First-principles data

| Crystal | Space group | System | Theory | Remark | Result |
|---|---|---|---|---|---|
| TaRh2B4 | Immm | uniaxial [001] strain of +0.75% | PBEsol | - | average DOS within approximately ±0.2 eV of the Fermi level 0.219 states/eV per atom; energy relative to the unstrained structure 0.732 meV/atom; uniaxial stress (tension positive) 3.376 GPa |
| Al5P2As2Sb | Imm2 | - | AM05 | doubtful: it includes the strain energy of another functional's geometry | ΔEf -0.4 eV atom⁻¹ |
| Mg4RhCu | P4/mmm | - | SevenNet-l3i5 (machine-learned potential) | - | C44 40.35 GPa; ν_VRH 0.347; vL (polycrystal) 4.696 km/s; polycrystalline transverse sound velocity 2.274 km/s; Debye characteristic temperature from elastic data 293.9 K |
| ZrNbMn2 | P4/mmm | - | r2SCAN | - | calculated density 8.064 g/cm^3; avg. NN distance rNN 2.674 Å; cell parameter a 3.109 Å; unit cell dimension c 6.262 Å; average Zr-site bond length (8 nearest neighbors) 2.753 Å |
| ordered Mg0.75Cd0.25O | Pmmm | uniaxial [100] strain of -0.75% | vdW-DF3-opt1 | - | volume per atom 10 Å³/atom |
| ZrPdIn5 | P4/mmm | - | LDA | - | ΔEf -0.3 eV atom⁻¹ |
| SrBrI | P4/nmm | - | PBEsol | - | mean clamped-ion dielectric constant 4.271; isotropically averaged refractive index n(λ → ∞) 2.067; linear birefringence (e-ray index minus o-ray index) 0.009 |
| AuAlS2 | P2/c | uniaxial [001] strain of +1.5% | HSE06 | - | longest S bond length in the first coordination shell 2.478 Å; mean lateral strain ε_lat -0.275 % |